First-principles data

Compound	System	Functional	Remark	Result
wet-etch step in which HF(aq) with HCl(aq) cleaves the Si-Si bond of Si(SiH3)F2-SiH3 (cluster model of Si)	reactants plus 3 explicit H2O, preformed etchant complex conc. 1 M, associative mechanism	LC-ωPBE-D3(BJ)/SMD//B3LYP-D4	this method missed its lab check	free energy of the pre-reaction complex with respect to the isolated reactants at 25 °C 24.6 kJ mol⁻¹; ΔG at 25 °C from the separated reactants to the first transition state (Si–F bond formation with hydrogen transfer) 48.5 kJ mol⁻¹; Gibbs free energy change for forming the intermediate adduct from the separated reactants at 25 °C 43.7 kJ mol⁻¹; Gibbs free energy of TS2 (Si–Si cleavage and H transfer) relative to the separated reactants at 25 °C 123.1 kJ mol⁻¹; ΔG of the product complex vs. separated reactants (25 °C) -86.8 kJ mol⁻¹
gaseous WF5(NHMe)⁻	doublet, anion of: pentafluoro(methylamido)tungsten	ωB97X-D3(BJ)	-	maximum bond angle θ(F-W-N) 178 deg